DFT results

When the reaction SiCl4* → SiCl3* + Cl* on Ru/Si-terminated CsCl-type RuSi(110) precovered with 6.2 Cl per nm² (0.97 nm² cell) is calculated with harmonic transition-state theory on RPBE//rev-vdW-DF2 (remark: the search may have missed a lower arrangement of the layer; may be too fast, as any rise to the separated fragments isn't counted; DFT didn't follow the whole path), the log10 of the reactive sticking coefficient at 300 °C, neglecting site blocking by the layer is -31.6.